* Ga2InScO6 (Cm, #8), (001) biaxial strain, ε = +3%: GGA-PBEsol longest distance from O to its first shell of neighbours 2.246 Å, strain normal to the (001) plane -2.395 %